First-principles data

1. Zr2AgAl2 (P4/mbm), (100) surface, 13.2 Å film: HISS theoretical E_gap 0.00 eV
2. MnCo2Ge (Fm-3m, No. 225), point defect Zn_Ge, 1 out of 8: PET-OMat-S (machine-learned potential) ΔE_sub 0.53 eV
3. 2H-zinc(II) selenide, point defect Fe_Zn, dopant: Fe, 25%: r²SCAN (remark: doubtful: the run may have ended in a false, metastable or unconverged electronic or spin state) theoretical energy gap between occupied and unoccupied states 0.000 eV
4. Ca2MgCu4 (I4/mcm), Cd substituting for Mg, 1 in 4: SevenNet-0 (machine-learned potential) ΔE_sub 0.02 eV
5. (010) MgHgS2 surface (Pmc21, No. 26), thickness t = 21.0 Å: r²SCAN CBM depth below vacuum 4.74 eV
6. niobium monoxide (Pm-3m, No. 221), point defect F_O, 1 out of 12: PBEsol mean density of states in a window of roughly ±0.4 eV centred on EF 0.469 states/eV per atom
7. SiGe (P63mc, No. 186), neutral point defect Vac_Ge (site 1 of 3), 36-site supercell: r²SCAN (remark: doubtful: the moment doesn't fit the electron count, so bands are partly filled on this k-mesh) net μ_spin per cell 1.097 μB, maximum spin magnetic moment on a single atom 0.211 μB
8. HfZrCSb (P-3m1, No. 164): PBEsol single-crystal elastic constant C33 253.1 GPa, single-crystal elastic constant C44 115.4 GPa, Poisson's ratio (Hill) 0.307, aggregate compressional wave velocity VP 4.939 km s⁻¹, transverse elastic wave velocity in the polycrystal 2.605 km s⁻¹, elastic-constant Debye temperature TD 335.9 K
9. CsBeF3 (P212121, No. 19): PET-MAD-S 1.6 (machine-learned potential) (remark: doubtful) lowest optical phonon frequency at Γ (imaginary shown as negative) 15.21 cm⁻¹
10. tetragonal strontium molybdate: r²SCAN unit-cell edge length a 5.419 angstrom, cell length c 11.98 angstrom; vs measured: a = 5.38, c = 11.98 Å (H0_4 type)
11. Co3Si (P63/mmc, No. 194), point defect Pd_Si, 1 out of 6: OFR2 spin polarisation in the vicinity of the Fermi level -61.40 %, maximum spin magnetic moment on a single atom 1.394 μB
12. AuCoS2 (P63/mmc, No. 194): HSE06 theoretical Eg (direct) 2.316 eV